Computed values

Task: estimate the PET-OMAD-S+D3(BJ) (machine-learned potential) result for ordered BiTeCl0.5I0.5 (space group P3m1, no. 156) (remark: without LO-TO splitting).
Answer: highest-frequency Γ mode without LO–TO splitting 182 1/cm

Task: estimate the PBE result for Cd2MgTe3 (space group I-4m2).
Answer: Hill-averaged shear modulus G_H 13.33 GPa, Hill-averaged Young's modulus 35.53 GPa, second-order elastic constant C11 57.17 GPa, second-order elastic constant C12 19.71 GPa and second-order elastic constant C13 29.68 GPa

Task: estimate the RPBE result for VPtS4 (space group P2/m).
Answer: DOS within ~0.2 eV of E_F 0.418 states/eV per atom, spin polarization near the Fermi level 74.47 % and maximum local spin moment 1.135 μ_B

Task: estimate the PBE result for GeSc2S4 (space group I-4m2, no. 119).
Answer: electron effective mass m* 0.49 m₀

Task: estimate the LDA result for AgSnF6 (space group P-1) (+3% biaxial strain in the (001) plane, other dimensions held).
Answer: DOS within ~0.2 eV of E_F 0.613 states/eV per atom, energy relative to the unstrained structure 1.464 meV atom⁻¹ and direction-averaged in-plane stress σ_ip (positive for tension) 1.336 GPa

Q: What does LDA give for PbSnO2Se (space group I4mm, no. 107)?
A: The DOS within ~0.2 eV of E_F is 0.412 states/eV per atom.

Q: What does LDA give for ZrNb3O8 (space group Cmmm) (remark: without LO-TO splitting)?
A: The highest-frequency Γ mode without LO–TO splitting is 649 1/cm.

Task: estimate the r2SCAN result for WMoS4 (space group P-3m1) (remark: doubtful: it includes the strain energy of another functional's geometry).
Answer: formation energy per atom -1.0 eV/atom

Task: estimate the r2SCAN result for ordered Cd0.5Zn0.5Sc2O4 (space group F-43m, no. 216).
Answer: reciprocal of the direction-averaged inverse hole effective mass 0.992 m₀

Task: estimate the PBEsol result for AuCu2I3 (space group P3m1, no. 156) (uniaxial [11-20] strain of -1.2%).
Answer: electron effective mass m* 0.10 m₀

Q: What does r2SCAN give for ordered Si1.5Ge0.5Pb (space group F222, no. 22)?
A: The atomic volume is 22 Å³ per atom.

Q: What does PBEsol give for FeCo3 (space group Pm-3m)?
A: The ρ_calc is 9.141 g/cm3, the average nearest-neighbor distance is 2.463 Å, the a is 3.483 Å and the mean distance between the cobalt site and the 12 closest atoms is 2.463 Å.